First-principles data

| Formula | Symmetry | Case | Method | Remark | Result |
|---|---|---|---|---|---|
| amorphous Al2O3 bearing 7.2 OH groups per square nanometer | - | surface O atom (bonded to H and 2 Al; donating an H bond to O; 2.5 Å below the adsorbate-free surface's top heavy atom) beside intact adsorbed AlMe3, surface concentration Γ = 0.90 nm⁻² | r2SCAN on r2SCAN+rVV10 geometries | one small patch, and a learned potential made the glass; the surface is metastable, as it has a lower form; at best metastable, as a reacted form is lower; a bond of the surface opens | Bader charge of O (ground state) -1.58 e; Bader charge of O (with the core hole, counting its charge) -0.92 e |
| (101) face of alpha-cristobalite SiO2 carrying 4.9 hydroxyls per square nanometre as single silanols | - | surface O atom (bonded to Si, and to Mg of the adsorbate; 0.3 Å below the adsorbate-free surface's top heavy atom) beside the adsorbed product of the step O-Mg(C5H5)* + NH3 → O-Mg(NH2)* + CpH (earlier: MgCp2 binds at O-H and loses Cp as CpH), surface concentration Γ = 0.61 nm⁻² | r2SCAN on r2SCAN+rVV10 geometries | the product may have lower forms | Bader charge of O (ground state) -1.60 e; Bader charge of O (with the core hole, counting its charge) -0.87 e |
| AlN(0001) surface with 3/4 of the topmost Al atoms terminated by OH and the remaining 1/4 by H2O | - | surface O atom (bonded to 2 H and Al; donating an H bond to Cl, donating an H bond to O; 0.1 Å below the adsorbate-free surface's top heavy atom) beside reacted HfCl4 (split into Cl3Hf (on O) and Cl (with no bond to the surface)), surface concentration Γ = 1.00 nm⁻² | r2SCAN on r2SCAN+rVV10 geometries | the slab has an unscreened polarization field; the surface is metastable, as it has a lower form; other products may be lower | Bader charge of O (ground state) -1.47 e; Bader charge of O (with the core hole, counting its charge) -0.88 e |
| m-ZrO2 | - | Mg dopant on a Zr site (MgZr), charge state 0 | r2SCAN meta-GGA | - | Bader charge of O (one atom 3.6 Å from the defect's centre) -1.31 e; Bader charge of Zr (one atom 3.7 Å from the defect's centre) 2.63 e; Bader charge of Zr (one atom 3.8 Å from the defect's centre) 2.64 e; Bader charge of O (one atom 4.6 Å from the defect's centre) -1.31 e |
| clean NiSi(010) slab (Miller indices referred to the Pnma cell with b shortest) | - | O atom (bonded to C, and to Si of the surface; O-C 1.30 Å, O-surface Si 1.81 Å) of intact adsorbed W(CO)6, surface concentration Γ = 0.89 nm⁻² | r2SCAN on r2SCAN+rVV10 geometries | the thin slab distorts; the surface is metastable, as it has a lower form; a bond of the surface opens | Bader charge of O (ground state) -1.34 e; Bader charge of O (with the core hole, counting its charge) -0.85 e; adsorbate's gain of Bader electrons with the core hole (which overstates the charge transfer) 0.75 |
| 1 ML H(fcc)/Ru(0001) | - | O atom (bonded to 2 O, and to Ru of the surface) of intact adsorbed O3, surface concentration Γ = 0.99 nm⁻² | r2SCAN on r2SCAN+rVV10 geometries | at best metastable, as a reacted form is lower; a bond of the surface opens | Bader charge of O (ground state) -0.10 e; Bader charge of O (with the core hole, counting its charge) -0.09 e; adsorbate's gain of Bader electrons with the core hole (which overstates the charge transfer) 0.79 |
| rutile SnO2 | P42/mnm | pair made of an Al dopant on a Sn site and a Nb dopant on a Sn site (AlSn–NbSn), charge state 0 | r2SCAN meta-GGA | - | Bader charge of O (mean over 2 atoms 1.3 Å from the defect's centre) -1.28 e; Bader charge of O (mean over 2 atoms 2.4 Å from the defect's centre) -1.36 e; Bader charge of O (mean over 2 atoms 2.6 Å from the defect's centre) -1.26 e; Bader charge of O (mean over 2 atoms 3.3 Å from the defect's centre) -1.38 e; Bader charge of O (mean over 2 atoms 3.5 Å from the defect's centre) -1.27 e; Bader charge of O (one atom 4.0 Å from the defect's centre) -1.29 e |
| monoclinic HfO2 | P21/c | Si on Hf's site next to interstitial O, charge 0, on the O site with 4 Hf at 2.14 to 2.25 Å, atom: O with 1 O at 1.44 Å, 1 Si at 1.83 Å and 2 Hf at 2.30 to 2.74 Å, part of the defect | r2SCAN meta-GGA | - | Bader charge of O (ground state) -0.81 e |
| Ir(111), with a quarter layer of O in fcc hollows (2×2) | - | surface O atom (bonded to Ir, and to C of the adsorbate; 0.9 Å above the adsorbate-free surface's top heavy atom) beside reacted hexafluorobutadiene (split into F (on Ir) and C4F5 (on Ir and O)), coverage 0.98 per nm² | r2SCAN on r2SCAN+rVV10 geometries | other products may be lower | Bader charge of O (ground state) -1.12 e; Bader charge of O (with the core hole, counting its charge) -0.71 e |
| beta-Ga2O3 | C2/m | Ta on Ga's site, charge +2, on the Ga site with 6 O at 1.94 to 2.07 Å | r2SCAN meta-GGA | - | Bader charge of O (mean over 2 atoms 1.9 Å from the defect's centre) -1.25 e; Bader charge of O (mean over 2 atoms 2.0 Å from the defect's centre) -1.28 e; Bader charge of O (mean over 2 atoms 2.1 Å from the defect's centre) -1.31 e; Bader charge of Ga (mean over 2 atoms 3.1 Å from the defect's centre) 2.00 e; Bader charge of Ga (mean over 2 atoms 3.2 Å from the defect's centre) 2.00 e; Bader charge of O (one atom 3.3 Å from the defect's centre) -1.29 e |
| ordered Hf0.5Zr0.5O2 | Pc | pair made of a C dopant on an O site and a Si dopant on a Hf site (CO–SiHf), polar orthorhombic phase, alternating Hf/Zr (001) layers, charge state -2, O site coordinated by 2 Hf (2.13–2.25 Å) and 2 Zr (2.13–2.26 Å) | r2SCAN meta-GGA | - | Bader charge of O (one atom 1.9 Å from the defect's centre) -1.47 e; Bader charge of O (one atom 2.3 Å from the defect's centre) -1.51 e; Bader charge of O (one atom 2.4 Å from the defect's centre) -1.51 e; Bader charge of Zr (one atom 2.5 Å from the defect's centre) 2.52 e; Bader charge of O (one atom 2.6 Å from the defect's centre) -1.27 e; Bader charge of O (one atom 2.8 Å from the defect's centre) -1.26 e |
| bixbyite In2O3 | Ia-3 | Al on In's site next to N on O's site, charge +1, on the In site with 6 O at 2.13 to 2.23 Å | r2SCAN meta-GGA | - | Bader charge of O (one atom 1.5 Å from the defect's centre) -1.00 e; Bader charge of O (one atom 2.2 Å from the defect's centre) -1.38 e; Bader charge of O (mean over 2 atoms 2.4 Å from the defect's centre) -1.38 e; Bader charge of O (one atom 2.8 Å from the defect's centre) -1.38 e; Bader charge of In (mean over 3 atoms 3.0 Å from the defect's centre) 1.88 e; Bader charge of O (one atom 3.6 Å from the defect's centre) -1.27 e |
| amorphous Si3N4 with 4.3 NH2 and 4.3 NH per nm² | - | O atom (bonded to Ru; accepting 2 H bonds from N) of intact adsorbed RuO4, coverage 0.86 per nm² | r2SCAN on r2SCAN+rVV10 geometries | one small patch, and a learned potential made the glass; the surface is metastable, as it has a lower form; a bond of the surface opens | Bader charge of O (ground state) -0.69 e; local spin moment of O (ground state) 0.15 μB |
| InGaZnO4 | P2/m | Al on Ga's site next to interstitial O, Ga and Zn ordered in rows, charge 0, on the O site with 1 Ga at 1.94 Å and 3 In at 2.21 to 2.23 Å | r2SCAN meta-GGA | - | Bader charge of O (mean over 2 atoms 3.4 Å from the defect's centre) -1.28 e; Bader charge of In (mean over 2 atoms 3.5 Å from the defect's centre) 1.94 e; Bader charge of Ga (one atom 3.5 Å from the defect's centre) 1.94 e; Bader charge of Zn (mean over 2 atoms 3.8 Å from the defect's centre) 1.33 e; Bader charge of O (one atom 3.9 Å from the defect's centre) -1.28 e; Bader charge of O (mean over 2 atoms 4.2 Å from the defect's centre) -1.31 e |
| Pt(111)/a-SiO2/Pt(111) | - | O atom (bonded to 2 Si at 1.61 to 1.62 Å with an angle of 169°; 4.9 Å into the amorphous SiO2 from the electrode's outer plane) in a stack | r2SCAN meta-GGA | one small model of the interface; the stack has a lower, rebuilt form | Bader charge of O (ground state) -1.69 e; gain of electrons on the atom with a core hole (in the bands within about 1 eV of the Fermi level) 0.00 |
| amorphous Si2N2O with 1.7 NH2, 3.4 OH and 3.4 NH per nm² | - | O atom (in C5HF6O2, which has no bond to the surface; bonded to C; accepting an H bond from O; one of 2 alike) of reacted hexafluoroacetylacetone (enol) (split into C5HF6O2 (with no bond to the surface) and H (on N)), coverage 0.85 per nm² | r2SCAN on r2SCAN+rVV10 geometries | one small patch, and a learned potential made the glass; the surface is metastable, as it has a lower form; other products may be lower | Bader charge of O (ground state) -1.20 e; Bader charge of O (with the core hole, counting its charge) -0.72 e; adsorbate's gain of Bader electrons with the core hole (which overstates the charge transfer) 0.09; range of the initial-state O 1s shifts over the like atoms (highest less lowest) 0.16 eV |
| bare Si(100), with buckled dimers (p(2×2)) | - | O atom (bonded to C and Si, and to Si of the surface) of intact adsorbed Si(OEt)4, coverage 0.85 per nm² | r2SCAN on r2SCAN+rVV10 geometries | at best metastable, as a reacted form is lower | Bader charge of O (ground state) -1.46 e; Bader charge of O (with the core hole, counting its charge) -0.88 e; adsorbate's gain of Bader electrons with the core hole (which overstates the charge transfer) 0.18 |
| HfSiO4 | I41/amd | N on O's site next to a vacancy of O, charge +1 | r2SCAN meta-GGA | - | Bader charge of O (one atom 3.5 Å from the defect's centre) -1.60 e; Bader charge of Hf (one atom 3.5 Å from the defect's centre) 2.70 e; Bader charge of O (one atom 3.7 Å from the defect's centre) -1.48 e; Bader charge of O (one atom 3.8 Å from the defect's centre) -1.48 e; Bader charge of O (one atom 3.9 Å from the defect's centre) -1.48 e; Bader charge of O (mean over 2 atoms 4.0 Å from the defect's centre) -1.48 e |
| zincite (ZnO) | - | Y dopant on a Zn site (YZn), charge +1, atom: O with 3 Zn at 2.00 Å and 1 Y at 2.15 Å, 2.2 Å from the defect | r2SCAN meta-GGA | - | Bader charge of O (ground state) -1.32 e; change in the Bader charge of O (from the perfect crystal) -0.05 e |
| quartz-type GeO2 | - | H interstitial (H_i), charge state +1 | r2SCAN meta-GGA | - | Bader charge of O (one atom 3.7 Å from the defect's centre) -1.25 e |
| O-terminated TiN(111) (1 ML of O on the sites of the next N layer, with H on one third of the O atoms) | - | O atom (bonded to 2 O, and to Ti of the surface) of intact adsorbed O3, surface concentration Γ = 1.08 nm⁻² | r2SCAN on r2SCAN+rVV10 geometries | an idealized termination; at best metastable, as a reacted form is lower; a bond of the surface opens | Bader charge of O (ground state) -0.12 e; Bader charge of O (with the core hole, counting its charge) -0.12 e; adsorbate's gain of Bader electrons with the core hole (which overstates the charge transfer) 0.93 |